DFT results

Crystal & Symmetry & System & Theory & Result & measured \\
\hline
Cs3K4Pb8 & R-3m & - & r²SCAN & E$_{form}$ -0.32 eV/atom & - \\
chromium manganese phosphide CrMnP & P-62m, #189 & - & GGA-PBE & largest site-resolved magnetic moment 2.72 μB; saturation magnetic polarisation J$_s$ 0.83 T; modulus of the electron spin polarization P(E$_F$) 40 %; energy change from FM to the most stable non-FM ordering 82 meV per magnetic atom & - \\
cobalt vanadium oxide Co$_2$V$_3$O$_{10}$ & P-1, #2 & - & r²SCAN & net spin moment 0.07 μB per atom & - \\
CsLiHgCl4 & I222 & - & HSEsol & calculated lowest direct bandgap 4.51 eV; theoretical density 3.56 g cm⁻³; formation energy with respect to competing phases 20 meV per atom & - \\
potassium yttrium telluride KYTe$_2$ & R-3m, #166 & - & HSEsol & cell volume per atom 34.5 A^3/atom & - \\
Hg$_9$O$_6$Br$_2$ & P-1, #2 & - & HSE & calculated lowest direct bandgap 2.16 eV & - \\
ZrCoI$_5$F & P1, #1 & - & r2SCAN+U & theoretical density 4.41 g cm⁻³; formation energy with respect to competing phases 78 meV per atom & - \\
ordered Cs$_{0.5}$K$_{2.5}$As & P3m1, #156 & - & HSE & calculated bandgap 0.62 eV & - \\
K3NiSiO5 & Pc & - & r²SCAN & cell volume per atom 17.4 A^3/atom & - \\
BeMnSiO4 & Pc & - & r2SCAN+U & energy change from FM to the most stable non-FM ordering -8 meV per magnetic atom & - \\
NaOsO3 & Fd-3m & - & r²SCAN & cell volume per atom 13.1 A^3/atom & - \\
MnSeO3 & Pnma & - & r²SCAN & E$_{form}$ -1.33 eV/atom & MnSeO3 (amorphous): formation enthalpy -1.439 eV/atom (298 K, solution calorimetry) \\
calcium germanide CaGe & Cmcm, #63 & - & r²SCAN & E$_{form}$ -0.74 eV/atom & - \\
titanium tantalum silicide TiTaSi$_4$ & P6$_2$22, #180 & - & r²SCAN & net spin moment 0.00 μB per atom & - \\
lithium gold oxide LiAuO$_2$ & Pmmm, #47 & - & r²SCAN & calculated lowest direct bandgap 1.45 eV & - \\
RbMnF5 & P4/m & - & r2SCAN+U & theoretical density 3.42 g cm⁻³; formation energy with respect to competing phases 53 meV per atom & - \\
Ti2NbMo & F-43m & - & GGA-PBE & E$_{form}$ -0.02 eV/atom & - \\
Cr2PtAu & I4/mmm & - & GGA-PBE & theoretical density 13.64 g cm⁻³; formation energy with respect to competing phases 64 meV per atom; atomization energy per atom 4.31 eV/atom; N(E$_F$) 0.83 per eV per atom & - \\
rubidium actinium tantalum oxide Rb$_3$Ac$_2$Ta$_3$O$_{12}$ & R3, #146 & - & HSE & calculated bandgap 4.92 eV & - \\
manganese chromium molybdenum oxide Mn$_2$Cr$_3$MoO$_8$ & R-3m, #166 & - & r2SCAN+U & E$_{form}$ -2.24 eV/atom & - \\
calcite-type VBO3 & R-3c & start: HSE06 & spin-polarised G0W0@HSE06 & E(lowest unoccupied d) − E$_{CBM}$ (G₀W₀/HSE06) 0.00 eV & - \\
lithium aluminum boride LiAlB$_4$ & P6/mmm, #191 & - & GGA-PBE & E$_{form}$ -0.12 eV/atom & - \\
thallium niobium oxide TlNbO$_3$ & Ima2, #46 & - & r²SCAN & electronic contribution to the dielectric constant from r2SCAN 6.43 & - \\
InO(OH) & Pmn21 & - & GGA-PBE & theoretical density 5.89 g cm⁻³; formation energy with respect to competing phases 4 meV per atom; atomization energy per atom 4.08 eV/atom & density 6.25 g/cm³ (X-ray density) \\